{"compound": "Si vacancy near the SiO2/SiC (4H) interface on the polar faces, structure model 3", "system": "Si face ((0001)) of 4H-SiC in contact with SiO2, interface 1, 0.6 Å in on the 4H-SiC side, 3 C + 1 O neighbours bonded", "method": "HSE06", "remark": "one site in one model; a metastable level; the defect moves or rebonds away from this site; includes a wider rearrangement of the stack; this method missed its lab check; includes rebonding", "fixed-geometry 0 → -1 level above the valence-band edge of 4H-SiC [eV]": 3.54, "energy gained by relaxing the defect in charge state -1 from the geometry of charge state 0 [eV]": 1.12, "fixed-geometry -1 → 0 level above the valence-band edge of 4H-SiC [eV]": 1.11, "energy gained by relaxing the defect in charge state 0 from the geometry of charge state -1 [eV]": 1.31, "mass-weighted displacement ΔQ between charge states 0 and -1 [amu^½ Å]": 18.7}